First-principles data

Q: What does r2SCAN on r2SCAN+rVV10 geometries give for reacted HF (split into F (on Hf) and H (on O)) on bare amorphous HfO$_{2}$ substrate (coverage 0.84 per nm²) (remark: one small patch, and a learned potential made the glass; other products may be lower)?
A: The shift of the vacuum level by the adsorbate (relative to the adsorbate-free surface) is -0.03 eV.